Computed values

Formula & Space group & Case & Theory & Remark & Result \\
\hline
a free-standing (001) film of 6 cation layers cut from antipolar orthorhombic (Pbca) Hf0.5Zr0.5O2 & - & indexed on a 10.0 × 5.2 × 5.1 Å cell, Hf and Zr in alternate planes, with 2 × (O replaced by 2 F) on each face per 53 Å² cell & r²SCAN+rVV10 & the same calculation in HSE06 missed its lab check; the k-mesh can miss a band edge & IP (bulk VBM, average of both sides) 8.48 eV \\
orthorhombic YF$_{3}$ & No. 62 & P$_\text{i}$ & HSE06 hybrid DFT & a lower state may be missing; the host's gap may be too narrow; this method missed its lab check & charge-state transition level (-1/-3) referenced to the VBM 7.50 eV; charge-state transition level (-1/-3) under the CBM 2.72 eV \\
free-standing (100) slab of antipolar orthorhombic (Pbca) ZrO$_{2}$ with 6 cation layers & - & indexed on a 10.1 × 5.3 × 5.1 Å cell, with 1 × (3 O replaced by 2 N) on each face per 27 Å² cell & LDA on r²SCAN+rVV10 geometries & not checked against measurements; the bare film is only metastable & reaction energy per 3 O replaced by 2 N in the bare film, consuming NH$_{3}$ and releasing H$_{2}$O (negative if favorable) 4.756 eV \\
cubic Y$_{2}$O$_{3}$ & - & Al$_\text{Y}$-Ge$_\text{Y}$ associate, charge 0, spin 1/2, on the Y site with 6 O at a mean 2.28 Å and the Y site with 6 O at a mean 2.28 Å, about C1 symmetry, nucleus: Ge with 3 O at 1.82 to 1.89 Å, part of the defect and with the most spin & HSE06 hybrid DFT & this charge is never the stable one & e²qQ/h of ⁷³Ge 20.4 MHz; nuclear quadrupole coupling asymmetry η 0.78; N↑ − N↓ in the atom's Voronoi cell 0.499 electrons; s-orbital spin population in the atom's PAW sphere 0.227 electrons; spin-up minus spin-down p occupation in the atom's PAW sphere 0.142 electrons; d-projected spin magnetization within the atom's PAW sphere 0.005 electrons \\